When NaKAuP [Ama2, no. 40] is calculated with GGA-PBEsol, the hole eff. mass (directional harmonic avg.) is 0.661 mₑ.

We ran vdW-DF2 on PbB$_2$GeO$_6$ [R$\bar{3}$, no. 148] and found that its hole eff. mass (directional harmonic avg.) is 1.820 mₑ.

When Ba$_3$Zn$_2$O$_5$ [Immm, no. 71] is calculated with GGA-PBEsol (remark: doubtful: the gap is so narrow that the bands may be inverted), the hole eff. mass (directional harmonic avg.) is 1.634 mₑ.

We ran GGA-PBEsol on Cd$_5$MgSe$_3$Te$_3$ [P3m1, no. 156] (remark: doubtful: the gap is so narrow that the bands may be inverted) and found that its hole eff. mass (directional harmonic avg.) is 0.161 mₑ.

When Al$_3$SbS$_4$Se$_2$ [Cm, no. 8] is calculated with vdW-DF3-opt1, the hole eff. mass (directional harmonic avg.) is 0.745 mₑ.

When Be2Ge2PBi2As [P1] is calculated with HSE, the hole eff. mass (directional harmonic avg.) is 0.127 mₑ and the energy relative to the composition-weighted average of Be$_2$Ge$_2$PAs$_3$ and Be$_2$Ge$_2$PBi$_3$ in their C2 forms is 11.89 meV atom⁻¹.

When Ge$_5$Si$_7$ [P3m1, no. 156] is calculated with LDA, the hole eff. mass (directional harmonic avg.) is 0.164 mₑ.

When Cs$_2$SrH$_4$ [I4/mmm, no. 139] is calculated with OFR2, the hole eff. mass (directional harmonic avg.) is 1.224 mₑ.